TiCr2B4 (#71) was studied in DFT (r2SCAN), where its electrons per atom (filled shells, Ti 3d) equals 2.9, its band centre from the Fermi level (filled shells, Ti 3d) equals -3.38 eV, its electrons per atom (filled shells, Cr 3d) equals 5.1, its band centre from the Fermi level (filled shells, Cr 3d) equals -2.58 eV, its electrons per atom (filled shells, B 2p) equals 2.6 and its band centre from the Fermi level (filled shells, B 2p) equals -5.05 eV.
Within r2SCAN+rVV10, K3InSb2 (#72) is found to have an electrons per atom (filled shells, K 3p) of 6.0, a band centre from the valence band top (filled shells, K 3p) of -14.61 eV, an electrons per atom (filled shells, In 5s) of 1.1, a band centre from the valence band top (filled shells, In 5s) of -5.21 eV, an electrons per atom (filled shells, In 5p) of 1.9 and an electrons per atom (filled shells, Sb 5s) of 1.7.
Within r2SCAN+rVV10, RuBr3 (#193) is found to have an electrons per atom (filled shells, Ru 4d) of 6.9, a band centre from the Fermi level (filled shells, Ru 4d) of -2.42 eV, an electrons per atom (filled shells, Br 4p) of 5.2 and a band centre from the Fermi level (filled shells, Br 4p) of -3.29 eV.
Ag3F5 (C2/m) was studied in DFT (r2SCAN), where its electrons per atom (filled shells, Ag 4d) equals 9.5, its band centre from the Fermi level (filled shells, Ag 4d) equals -2.40 eV, its electrons per atom (filled shells, F 2p) equals 5.7 and its band centre from the Fermi level (filled shells, F 2p) equals -4.11 eV.
Within DFT (r2SCAN), Ca3Cu2Zn4 (#12) is found to have an electrons per atom (filled shells, Cu 3d) of 9.9, a band centre from the Fermi level (filled shells, Cu 3d) of -3.00 eV, an electrons per atom (filled shells, Zn 3d) of 10 and a band centre from the Fermi level (filled shells, Zn 3d) of -7.38 eV.
Mn2WSe4 (#1) was studied in DFT (r2SCAN), where its electrons per atom (filled shells, W 5d) equals 5.0, its band centre from the Fermi level (filled shells, W 5d) equals -3.26 eV, its electrons per atom (filled shells, Mn 3d) equals 5.5, its band centre from the Fermi level (filled shells, Mn 3d) equals -3.27 eV, its electrons per atom (filled shells, Se 4p) equals 4.5 and its band centre from the Fermi level (filled shells, Se 4p) equals -3.75 eV.
Ca3Ga2Ge2 (Immm) was studied in DFT (r2SCAN), where its electrons per atom (filled shells, Ge 4p) equals 3.7 and its band centre from the Fermi level (filled shells, Ge 4p) equals -2.31 eV.
Zn3Sn2O7 (#36) was studied in DFT (r2SCAN), where its electrons per atom (filled shells, O 2p) equals 5.2 and its band centre from the valence band top (filled shells, O 2p) equals -2.49 eV.
Mg2Zn4Ga5 (#71) was studied in DFT (r2SCAN), where its electrons per atom (filled shells, Zn 3d) equals 10, its band centre from the Fermi level (filled shells, Zn 3d) equals -7.90 eV, its electrons per atom (filled shells, Ga 4s) equals 1.3, its band centre from the Fermi level (filled shells, Ga 4s) equals -6.36 eV, its electrons per atom (filled shells, Ga 4p) equals 2.6 and its band centre from the Fermi level (filled shells, Ga 4p) equals -4.12 eV.
V4Mo3Sn (#123) was studied in DFT (r2SCAN), where its electrons per atom (filled shells, Sn 5p) equals 3.1 and its band centre from the Fermi level (filled shells, Sn 5p) equals -3.81 eV.
Within DFT (r2SCAN), RbBiGeO4 (#11) is found to have an electrons per atom (filled shells, Rb 4p) of 6.0, a band centre from the valence band top (filled shells, Rb 4p) of -9.08 eV, an electrons per atom (filled shells, Bi 6s) of 1.7, a band centre from the valence band top (filled shells, Bi 6s) of -8.20 eV, an electrons per atom (filled shells, Bi 6p) of 1.4 and a band centre from the valence band top (filled shells, Bi 6p) of -3.30 eV.
Within r2SCAN+rVV10, Sb8Se3S9 (#2) is found to have an electrons per atom (filled shells, Sb 5s) of 1.9, a band centre from the valence band top (filled shells, Sb 5s) of -8.15 eV, an electrons per atom (filled shells, Sb 5p) of 2.4, an electrons per atom (filled shells, Se 4p) of 4.4, a band centre from the valence band top (filled shells, Se 4p) of -2.44 eV and an electrons per atom (filled shells, S 3p) of 4.6.